DFT results

## zinc blende boron nitride, hydrogen interstitial paired with a nitrogen vacancy defect, charge +1, spin 1/2, about C3v symmetry, nucleus: B with 4 N at 1.56 Å, 3.12 Å from the atom with the most spin, mean of 3 alike
DD-PBE0 on HSE06 geometries results
¹¹B Fermi contact term A$_{iso}$: 5.65 MHz
¹¹B anisotropic hyperfine constant b (A∥ = a + 2b): 0.69 MHz
¹¹B nuclear quadrupole coupling eQV_zz/h: 0.20 MHz
local spin population from Voronoi analysis: 0.005 electrons